First-principles data

TiWSi4 (F222), Ta substituting for Ti, 1 in 6 by AM05 (remark: doubtful: it includes the strain energy of another functional's geometry) → substitution energy 0.69 eV
disodium sulfide (Pnma, orthorhombic), Ca on the Na site (3-fold site), substitution level 1/16 by MACE-MPA-0+D3(BJ) (machine-learned potential) → substitution energy -0.73 eV